Calculated properties

film of δ-NbN(100) on MgTe$_{2}$O$_{5}$(110)
functional: r²SCAN+rVV10
remark: this method failed a lab check: work of separation
work of separation: 1.35 J/m²

Fm-3m CaS(100) on P4/nmm LaCuOS(001), fit 3
functional: r²SCAN+rVV10
work of separation: 0.925 J/m²
shortest distance across: 2.29 Å
interface dipole: -1.04 eV

film of MgPSe$_{3}$(0001) on hexagonal molybdenum ditelluride (0001), lattice match 2
functional: r²SCAN+rVV10
work of separation: 0.253 J/m²
shortest distance across: 3.72 Å
interface dipole: -0.0621 eV

film of molybdenum(110) on δ-NbN(100), lattice match 2
functional: r²SCAN+rVV10
work of separation: 3.50 J/m²
shortest distance across: 2.17 Å
contact potential: 1.55 eV